First-principles data

compound, space group, case, theory, remark, result
Hg2Zn2S3Te, "R3m, rhombohedral", "(11-20) biaxial strain, ε∥ = +1%, ε⊥ = 0", SOGGA, -, elastic strain energy 1.817 meV per atom; half-trace of the in-plane stress tensor (compression negative) 1.337 GPa
VMn2Ge, "P4/mmm, tetragonal", +2.4% isotropic strain within the (100) plane, MACE-MPA-0 (machine-learned potential), -, elastic strain energy 11.15 meV per atom; half-trace of the in-plane stress tensor (compression negative) 5.695 GPa
AlAgF6, R-3, -1% uniaxial strain along [0001], PET-OMAD-S (machine-learned potential), -, elastic strain energy 0.199 meV per atom; stress along the uniaxial loading direction (positive for tension) -0.525 GPa
Zr6In2N, "P4/mmm, tetragonal", -1% [110] uniaxial strain, PET-OMat-S (machine-learned potential), -, elastic strain energy 0.749 meV per atom; stress along the uniaxial loading direction (positive for tension) -1.240 GPa
Ca2Pd3AgGa4, "P-4m2, tetragonal", "(001) biaxial strain, ε∥ = +1%, ε⊥ = 0", r²SCAN, doubtful, elastic strain energy 1.746 meV per atom
Ir3Te4, "R-3m, rhombohedral", +1.6% isotropic strain within the (11-20) plane, PET-OMat-S (machine-learned potential), -, elastic strain energy 2.736 meV per atom; half-trace of the in-plane stress tensor (compression negative) 1.059 GPa
Mo3S4Te2, "P3m1, trigonal", "(0001) biaxial strain, ε∥ = -3%, ε⊥ = 0", PET-OMat-S+D3(BJ) (machine-learned potential), -, elastic strain energy 26.63 meV per atom; half-trace of the in-plane stress tensor (compression negative) -6.822 GPa
Pd2CoSn4, "C2/m, monoclinic", -1.5% isotropic strain within the (001) plane, PET-MAD-S 1.6 (machine-learned potential), -, elastic strain energy 3.503 meV per atom; half-trace of the in-plane stress tensor (compression negative) -1.957 GPa
PbMgSn3Se2Te3, "Amm2, orthorhombic", +1% isotropic strain within the (001) plane, r²SCAN, doubtful, elastic strain energy 2.112 meV per atom
BaPb3, R-3m, +2.25% uniaxial strain along [0001], GGA-PBEsol, doubtful, elastic strain energy 2.866 meV per atom
La4PdO7, C2/m, "+1% uniaxial strain along [001], other dimensions held", r²SCAN, -, elastic strain energy 0.678 meV per atom; stress along the uniaxial loading direction (positive for tension) 1.748 GPa
LiCo2IO6, "R3, rhombohedral", -0.75% isotropic strain within the (10-10) plane, r²SCAN, -, elastic strain energy 1.062 meV per atom; half-trace of the in-plane stress tensor (compression negative) -1.891 GPa
SrB2PbO6, "R-3, rhombohedral", "(0001) biaxial strain, ε∥ = +3%, ε⊥ = 0", MACE-MPA-0 (machine-learned potential), -, elastic strain energy 17.36 meV per atom; half-trace of the in-plane stress tensor (compression negative) 6.563 GPa
HfSn4Se10, "P-3m1, trigonal", -1.5% isotropic strain within the (0001) plane, SevenNet-l3i5+D3(BJ) (machine-learned potential), -, elastic strain energy 4.029 meV per atom; half-trace of the in-plane stress tensor (compression negative) -1.717 GPa
CsMg3ZnPAs2, "Pmm2, orthorhombic", -1.5% isotropic strain within the (010) plane, MACE-MPA-0+D3(BJ) (machine-learned potential), -, elastic strain energy 2.128 meV per atom; half-trace of the in-plane stress tensor (compression negative) -0.980 GPa
Zn4P6N12S, I-43m, -1.5% uniaxial strain along [111], r²SCAN, -, elastic strain energy 2.247 meV per atom; stress along the uniaxial loading direction (positive for tension) -3.827 GPa